With optB86b-vdW, we obtain for orthorhombic PdPS (Pbcn) a formation energy from the elements of -0.45 eV per atom.

Calculations on orthorhombic Pb4TeBr6 (Imm2) with r²SCAN+rVV10 yield a formation energy from the elements of -0.92 eV per atom.

With optB86b-vdW, we obtain for rhombohedral Hg3PoF6 (R-3) a formation energy from the elements of -1.58 eV per atom.

With r2SCAN meta-GGA, we obtain for trigonal LaY6Ni (P-3m1) a formation energy from the elements of -0.04 eV per atom.

With r²SCAN+rVV10, we obtain for orthorhombic In3ICl2 (Cmcm) a formation energy from the elements of -0.83 eV per atom.

Calculations on Li8Ca3MgF16 (P4/nmm) with r2SCAN meta-GGA yield a formation energy from the elements of -3.56 eV per atom.

With r2SCAN meta-GGA, we obtain for orthorhombic PdPt2CdGa2 (Cmmm) a formation energy from the elements of -0.58 eV per atom.

With r2SCAN meta-GGA, we obtain for orthorhombic Ba2PtRhN2 (Pmmm) a formation energy from the elements of -0.69 eV per atom.

With r2SCAN meta-GGA, we obtain for trigonal Rh2Sn3 (P-3m1) a formation energy from the elements of -0.37 eV per atom.

With r²SCAN+rVV10, we obtain for trigonal HgIn (P-3m1) a formation energy from the elements of 0.01 eV per atom.

With r2SCAN meta-GGA, we obtain for orthorhombic SrRhSi2 (Cmcm) a formation energy from the elements of -0.72 eV per atom.

Calculations on LaYSi2 (Cmcm) with r2SCAN meta-GGA yield a formation energy from the elements of -0.80 eV per atom.

Calculations on orthorhombic CdSnSBr2 (Cmcm) with r²SCAN+rVV10 yield a formation energy from the elements of -0.84 eV per atom.

Calculations on PtBi2 (P-3m1) with r²SCAN+rVV10 yield a formation energy from the elements of -0.21 eV per atom.

Calculations on α-TiNI (Pmmn) with r2SCAN meta-GGA yield a formation energy from the elements of -1.35 eV per atom.

Calculations on orthorhombic Cs2TiN2 (Ibam) with r²SCAN+rVV10 yield a formation energy from the elements of -0.84 eV per atom.

With GGA-PBEsol, we obtain for tetragonal Tl3Ag2Te6 (I4/mmm) a formation energy from the elements of -0.13 eV per atom.

With r²SCAN+rVV10, we obtain for triclinic ZnBe2(BO3)2 (P-1) a formation energy from the elements of -2.56 eV per atom.

With r2SCAN meta-GGA, we obtain for Li2PdCl4 (C2/m) a formation energy from the elements of -1.44 eV per atom.

Calculations on ThVB4 (Cmmm) with r2SCAN meta-GGA yield a formation energy from the elements of -0.71 eV per atom.

With r2SCAN meta-GGA, we obtain for orthorhombic KLiHfTe3 (Pnma) a formation energy from the elements of -1.15 eV per atom.

With r2SCAN meta-GGA, we obtain for tetragonal Na3LaOBr4 (P4/nmm) a formation energy from the elements of -2.29 eV per atom.

With r2SCAN meta-GGA, we obtain for BaMo2N4 (P6322) a formation energy from the elements of -0.72 eV per atom.

Calculations on Ge2ClF3 (C2221) with r²SCAN+rVV10 yield a formation energy from the elements of -1.85 eV per atom.

Calculations on orthorhombic Ca7TlIn2N2 (Cmmm) with r²SCAN+rVV10 yield a formation energy from the elements of -0.81 eV per atom.

Calculations on monoclinic ordered NaBr0.5Cl2.5 (C2/m) with r²SCAN+rVV10 yield a formation energy from the elements of -1.11 eV per atom.

Calculations on YCuTe2 (P2/m) with HSE06+D3 yield a formation energy from the elements of -1.10 eV per atom.

Calculations on tetragonal NbBO4 (I41/a) with r2SCAN meta-GGA yield a formation energy from the elements of -2.60 eV per atom.

With r2SCAN meta-GGA, we obtain for trigonal LiCo2O4H (P-3m1) a formation energy from the elements of -1.50 eV per atom.

Calculations on trigonal CaAlTeBr3 (P3m1) with r2SCAN meta-GGA yield a formation energy from the elements of -1.60 eV per atom.

Calculations on NaFeF3 (Cc) with r²SCAN+U yield a formation energy from the elements of -2.71 eV per atom.

Calculations on rhombohedral Cu2Mg2Se3 (R-3m) with HSE06+D3 yield a formation energy from the elements of -0.92 eV per atom.